Compound, Symmetry, Theory, Energy of formation [eV per atom]
Nb3InBi, P-6m2, r2SCAN+rVV10, 0.12
KAgNO3F, "P212121, no. 19", DFT-r2SCAN, -1.06
MnSb2Se5, "Cc, no. 9", r2SCAN+rVV10, -0.36
SnPbBa, "Pnma, no. 62", r2SCAN+rVV10, -0.65
Rh5AlFeCu5O13, "P3m1, no. 156", r2SCAN+U, -1.17
InV3, "Pm-3n, no. 223", DFT-r2SCAN, 0.01
orthorhombic lanthanum indate, -, DFT-r2SCAN, -2.80
BiSn2Nb, "P-1, no. 2", r2SCAN+rVV10, -0.08
As2Te2Se, "R-3m, no. 166", r2SCAN+rVV10, -0.05
InMoO, P-3, DFT-r2SCAN, -0.95
PtMgSc3P5, "P3m1, no. 156", r2SCAN+rVV10, -1.24
Na2TcPb, P4/nmm, DFT-r2SCAN, -0.10